According to B2GP-PLYP-D3(BJ)//ωB97X-D3(BJ), SeOBr⁻ formation by electron attachment to gas-phase SeOBr2 with loss of a neutral bromine atom (remark: not checked against measurements; a ground state's spin is unsure) has a thermochemical threshold energy at 0 K of -0.61 eV.
According to r2SCAN-D4//ωB97X-D3(BJ), the gas-phase dissociative electron attachment e⁻ + SnPhCl3 → SnCl3⁻ + Ph (remark: not checked against measurements) has a thermochemical threshold energy at 0 K of -1.03 eV.
At the ωB97M-V//ωB97X-D3(BJ) level, F⁻ formation via the gas-phase ion-pair process AsF + e → F⁻ + As⁺ + e (remark: not checked against measurements; an atom's spin-orbit lowering may be too small) shows a thermochemical threshold energy at 0 K of 10.51 eV.
At the ωB97M-V//ωB97X-D3(BJ) level, the gas-phase ion-pair formation e⁻ + SnH2(NMe3) → SnH2⁻ + NMe3⁺ + e⁻ (remark: not checked against measurements) shows a thermochemical threshold energy at 0 K of 7.61 eV.
At the B2GP-PLYP-D3(BJ)//ωB97X-D3(BJ) level, the electron-impact fragmentation of SnBr4 gas into the cation SnBr3⁺ and the atomic anion Br⁻ (remark: not checked against measurements) shows a thermochemical threshold energy at 0 K of 7.92 eV.
At the PBE0-D3(BJ)//ωB97X-D3(BJ) level, N2H2(g) + e⁻ → NH⁻(g) + NH(g) (parent molecule: diazene) (remark: not checked against measurements) shows a thermochemical threshold energy at 0 K of 4.84 eV.
At the B2GP-PLYP-D3(BJ)//ωB97X-D3(BJ) level, gas-phase formation of a rearranged O2CH⁺ ion via e⁻ + Al(O2CH)2 → Al(O2CH) + O2CH⁺ + 2e⁻ (remark: not checked against measurements) shows a thermochemical threshold energy at 0 K of 11.39 eV.
According to CCSD(T)//ωB97X-D3(BJ), the gas-phase reaction e + GaCl(OH2) → Ga(OH2) + Cl⁺ + 2e (remark: not checked against measurements) has a thermochemical threshold energy at 0 K of 17.72 eV.
According to PBE0-D3(BJ)//ωB97X-D3(BJ), the gas-phase ion-pair formation e⁻ + Si(OH)(OtBu)2 → Si(OH)(OtBu)⁺ + OtBu⁻ + e⁻ (remark: not checked against measurements) has a thermochemical threshold energy at 0 K of 9.52 eV.
At the ωB97M-V//ωB97X-D3(BJ) level, the gas-phase dissociative ionization e⁻ + AsO2F → AsO2⁺ + F + 2 e⁻ (remark: not checked against measurements) shows a thermochemical threshold energy at 0 K of 14.29 eV.
According to ωB97M-V//ωB97X-D3(BJ), the gas-phase ion-pair formation e⁻ + HOF → OF⁻ + H⁺ + e⁻ (remark: not checked against measurements) has a thermochemical threshold energy at 0 K of 15.40 eV.
According to ωB97M-V//ωB97X-D3(BJ), the electron-induced cleavage of a free HfCl2(OH) molecule into neutral HfCl2, the OH⁺ fragment ion and 2 outgoing electrons (remark: not checked against measurements) has a thermochemical threshold energy at 0 K of 18.52 eV.